DFT results

According to DFT-HSE06, W6PtAl (Pm-3) has a density of states within about 0.2 eV of the Fermi energy of 0.266 states/eV per atom, a G_H of 162.1 GPa, an isotropic Young's modulus in the Voigt–Reuss–Hill (VRH) scheme of 412.9 GPa, an elastic stiffness constant C11 of 620.4 GPa, an elastic stiffness constant C12 of 146.0 GPa and an elastic stiffness constant C44 of 125.1 GPa. At the SOGGA level, Nb4B2SnSe (P-6m2) (lattice parameters set to Nb4B2SnS values) shows a density of states within about 0.2 eV of the Fermi energy of 0.380 states/eV per atom.